theta-Al2O3, H_i-Mg_Al associate, most stable geometry for each charge state
functional: DD-r2SCAN
remark: the pair may not be bound; not checked against measurements
trap level E_t − E_v (0/2−): 6.19 eV
pressure coefficient of the (0/-2) transition level relative to the valence band maximum: 14 meV/GPa
pressure coefficient of the energy separation from the (0/-2) level up to the CBM: 31 meV/GPa